DFT results

1. InGaZnO4 in the amorphous state, O atom (bonded to 2 In and 1 Ga; 3.02 Å from the defect) at interstitial H (charge -1; as a hydroxyl; nearest metals Ga at 2.4 Å, In at 2.6 Å, Ga at 2.7 Å, Zn at 2.8 Å and In at 3.3 Å): DFT (r2SCAN) (remark: not checked against measurements; a learned potential made the glass; it may ionize in a larger cell; metals trap two of the electrons, and in HSE06 such forms are almost never as stable as charge +1; without the cell's charged background, about 0.2 eV higher per unit of positive charge; with the core hole its sign may differ) initial-state ΔBE(O 1s) vs. the O mean in the defect-free film -0.32 eV, defect-induced initial-state shift in the O 1s binding energy of the same atom 0.02 eV